* cubic boron nitride, V_B-V_N associate, global-minimum configuration found for each charge state: r²SCAN (remark: not checked against measurements) defect relaxation volume in charge state -1 at EF = E_VBM -1.1 Å³, charge-state -1 relaxation volume, Fermi level pinned to the conduction band edge -1.6 Å³, (dE_f/dε_∥)_min over orientations, (001) biaxial strain, tension positive, q = -1, EF = E_VBM 0 meV/%, maximum dE_f/dε over defect orientations for biaxial tensile strain in the (001) plane, q = -1, EF at the VBM 61 meV/%, dE_f/dε for uniaxial stress ∥ [110] (ε > 0 in tension, q = -1, EF = E_VBM, min. over orientations) -6 meV/%, maximum strain derivative of the defect formation energy over orientations, uniaxial tension along [110], charge state -1, Fermi level at the VBM 65 meV/%
* methanol adsorbed on clean GaAs(110), not dissociated, surface concentration 0.74E14 cm-2: r²SCAN+rVV10 Q_Bader(adsorbate), net 0.01 e, adsorbate-induced shift of the vacuum level -0.53 eV
* low-density a-InGaZnO4 (ρ = 4.75 g/cm³), O atom (neighbours Zn at 1.90 Å (which has 4 O), In at 2.07 Å (4 O), In at 2.15 Å (5 O); 2.91 Å from the defect) at an O vacancy holding two H (charge 0; as two H on metals; the missing O was bonded to 2 In and 1 Ga; nearest metals Ga at 1.9 Å, In at 2.3 Å, In at 2.3 Å, In at 3.5 Å and Zn at 4.0 Å): r²SCAN (remark: not checked against measurements; a learned potential made the glass; with the core hole its sign may differ) initial-state O 1s core-level shift (CLS) from the mean O binding energy in the defect-free film -0.11 eV, O 1s binding energy shift without final-state effects, relative to the same atom in the absence of the defect 0.35 eV
* pristine TiN (100) facet, N atom (bonded to 2 C and Si, and to Ti of the surface; one of 2 alike) of intact adsorbed SiH(NMe2)3, θ = 0.86 nm⁻²: r²SCAN on r²SCAN+rVV10 geometries ground-state partial charge on N from Bader analysis -1.41 e, initial-state N 1s CLS range over like atoms (max − min) 0.30 eV
* the reaction SiH2F2* → SiH2F* + F* on Mo(111): harmonic transition-state theory on optB88-vdW//rev-vdW-DF2 (remark: the same calculation in rev-vdW-DF2 missed its lab check on barriers; it probably has a faster way to split) log₁₀ of the forward rate constant kf (s⁻¹) at 200 °C 11.3, log₁₀ of the forward rate constant kf (s⁻¹) at 300 °C 11.6, log₁₀ of the forward rate constant kf (s⁻¹) at 400 °C 11.8, log10 of the reverse reaction rate per site in s⁻¹ at unit coverages and 300 °C 2.7, log10 of the reaction probability per incident gas molecule at 300 °C 0.0
* gas-phase oxidative-addition pathway from PtCl2(CO)2 + HCl to PtHCl3(CO)2: ωB97X-D3(BJ) reaction entropy ΔSr (298 K, 1 bar) -133.9 J/(mol K), ΔZPVE from reactants to products 7.8 kJ/mol
* ZnF2(110) slab, reaction Zn* + F* + HI(g) → ZnI* + HF(g) at a top Zn atom (originally bonded to 5 F), periodic surface cell, 1.65 nm² in area: rev-vdW-DF2//r²SCAN+rVV10 (remark: not checked against measurements) ΔE_rxn for the ligand-uptake step -0.50 eV
* Si-terminated TaSi2(10-12) with an adlayer of Ta atoms, slab area 1.53 × 10⁻¹⁴ cm² per cell: r²SCAN+rVV10//rev-vdW-DF2 (remark: not checked against measurements; at best metastable in rev-vdW-DF2; lies above a mixture of thinner and denser layers in rev-vdW-DF2; may be far too high, as forms that rebuild the surface were set aside) E_f per adsorbate at 7.9 nm⁻² (average, referenced to bulk Ta) 0.54 eV